According to rVV10, a freestanding sheet of monoclinic FeNb2S6 (No. 12) (2 monolayers) has a mean density of states in a window of roughly ±0.2 eV centred on EF of 0.317 states/eV per atom, a spin polarization near the Fermi level of -44.58 % and a largest on-site spin moment of 2.173 μ_B.

At the HSE06 level, the (1 0 0) facet of tetragonal ZrS (No. 129) (8.9 Å thin film) shows a mean density of states in a window of roughly ±0.2 eV centred on EF of 0.486 states/eV per atom.

According to PBEsol, the (1 0 1) facet of tetragonal V4SiSb2 (No. 140) (6.3 Å thin film) has a mean density of states in a window of roughly ±0.2 eV centred on EF of 0.939 states/eV per atom.

According to HSE06, the (1 0 0) facet of orthorhombic ScRhSi3 (No. 65) (7.8 Å thin film) has a mean density of states in a window of roughly ±0.2 eV centred on EF of 0.338 states/eV per atom.

At the mBEEF level, the (0 1 0) facet of orthorhombic Hf6In5Sb (No. 65) (6.6 Å thin film) shows a mean density of states in a window of roughly ±0.2 eV centred on EF of 0.868 states/eV per atom.

At the PBEsol level, the (0 1 0) facet of orthorhombic Ba2PtAuAl4 (No. 38) (10.7 Å thin film) shows a mean density of states in a window of roughly ±0.2 eV centred on EF of 0.573 states/eV per atom.

At the LDA level, the (1 0 0) facet of orthorhombic V5Sn (No. 65) (4.3 Å thin film) shows a mean density of states in a window of roughly ±0.2 eV centred on EF of 1.181 states/eV per atom.

According to HSE06, the (110) surface of Rh5Pd (P4/mmm) (5.7 Å film) (remark: doubtful) has a mean density of states in a window of roughly ±0.2 eV centred on EF of 1.044 states/eV per atom.

At the r2SCAN level, the (0 1 0) facet of orthorhombic Co2Pd6Ni (No. 69) (11.1 Å thin film) shows a mean density of states in a window of roughly ±0.2 eV centred on EF of 0.776 states/eV per atom, a spin polarization near the Fermi level of -50.81 % and a largest on-site spin moment of 2.274 μ_B.

At the vdW-DF2 level, the (0 1 0) facet of monoclinic AgCuNiSn (No. 11) (6.5 Å thin film) (remark: doubtful) shows a mean density of states in a window of roughly ±0.2 eV centred on EF of 0.447 states/eV per atom.

According to vdW-DF-cx, the (0001) facet of rhombohedral TaW2Mo2 (No. 166) (4.6 Å thin film) has a mean density of states in a window of roughly ±0.2 eV centred on EF of 1.133 states/eV per atom.

According to vdW-DF2, the (1 1 0) facet of tetragonal Ti5Pd3 (No. 123) (4.1 Å thin film) has a mean density of states in a window of roughly ±0.2 eV centred on EF of 1.650 states/eV per atom.

According to PBEsol, orthorhombic HfMoO4 (No. 65) has a mean density of states in a window of roughly ±0.2 eV centred on EF of 0.339 states/eV per atom, a spin polarization near the Fermi level of 98.81 % and a largest on-site spin moment of 1.252 μ_B.

At the LDA level, the (101) surface of CaZn (Pm-3m) (10.2 Å film) shows a mean density of states in a window of roughly ±0.2 eV centred on EF of 0.852 states/eV per atom.

At the HSEsol level, the (1 1 0) facet of monoclinic W4Mo3 (No. 12) (4.3 Å thin film) shows a mean density of states in a window of roughly ±0.2 eV centred on EF of 0.726 states/eV per atom.

According to r2SCAN, the (1 1 0) facet of tetragonal Ti4RuPd (No. 123) (6.5 Å thin film) has a mean density of states in a window of roughly ±0.2 eV centred on EF of 1.278 states/eV per atom.

At the BEEF-vdW level, a sheet of Nb2Mo3Se10 (Cm) (2 layers) shows a mean density of states in a window of roughly ±0.2 eV centred on EF of 0.266 states/eV per atom.

At the BEEF-vdW level, the (11-20) facet of rhombohedral CoPtGe4 (No. 166) (4.1 Å thin film) shows a mean density of states in a window of roughly ±0.2 eV centred on EF of 0.547 states/eV per atom.

According to OFR2, tetragonal SrPd2ZnAl (No. 119) has a mean density of states in a window of roughly ±0.2 eV centred on EF of 0.433 states/eV per atom.

At the r2SCAN level, the (1 0 0) facet of tetragonal Sr2TaO4 (No. 139) (8.0 Å thin film) shows a mean density of states in a window of roughly ±0.2 eV centred on EF of 0.368 states/eV per atom.

At the PBEsol level, the (001) surface of LaYGe3 (Cmcm) (8.0 Å film) (remark: doubtful) shows a mean density of states in a window of roughly ±0.2 eV centred on EF of 0.617 states/eV per atom.

According to rev-vdW-DF2, the (101) surface of Sc2HfIn3 (P4/mmm) (6.1 Å film) has a mean density of states in a window of roughly ±0.2 eV centred on EF of 0.979 states/eV per atom.

According to PBEsol, the (0 1 0) facet of monoclinic MnFe3Co (No. 8) (7.9 Å thin film) has a mean density of states in a window of roughly ±0.2 eV centred on EF of 1.265 states/eV per atom, a spin polarization near the Fermi level of 13.27 % and a largest on-site spin moment of 2.484 μ_B.

At the PBEsol level, the (0 1 0) facet of orthorhombic Ta5W (No. 65) (6.9 Å thin film) shows a mean density of states in a window of roughly ±0.2 eV centred on EF of 1.198 states/eV per atom.

At the r2SCAN level, the (1 0 0) facet of triclinic Ba2Sr2Ca3 (No. 2) (7.7 Å thin film) shows a mean density of states in a window of roughly ±0.2 eV centred on EF of 1.596 states/eV per atom.

According to r2SCAN+rVV10+SOC, tetragonal Ta4Rh5In (No. 123) has a mean density of states in a window of roughly ±0.2 eV centred on EF of 0.695 states/eV per atom.

At the HSE06 level, the (0 0 1) facet of orthorhombic Y3Co (No. 62) (12.3 Å thin film) shows a mean density of states in a window of roughly ±0.2 eV centred on EF of 0.911 states/eV per atom.

According to HSE12, a (100) film of YCo2BGe (about 7 Å thick (on the ordered crystal's own axes)) has a mean density of states in a window of roughly ±0.2 eV centred on EF of 0.284 states/eV per atom.

According to HISS, tetragonal Ag4Zn3 (No. 139) has a mean density of states in a window of roughly ±0.2 eV centred on EF of 0.197 states/eV per atom.

At the r2SCAN level, the (1 1 0) facet of tetragonal Sc5IrNi4 (No. 123) (6.6 Å thin film) (remark: doubtful) shows a mean density of states in a window of roughly ±0.2 eV centred on EF of 0.733 states/eV per atom.

At the PBEsol level, the (1 0 1) facet of tetragonal ThAsS (No. 129) (14.3 Å thin film) shows a mean density of states in a window of roughly ±0.2 eV centred on EF of 0.420 states/eV per atom.

According to PBEsol, the (1 1 0) facet of orthorhombic Y3RhPd2InSn2 (No. 38) (3.6 Å thin film) (remark: doubtful) has a mean density of states in a window of roughly ±0.2 eV centred on EF of 0.756 states/eV per atom.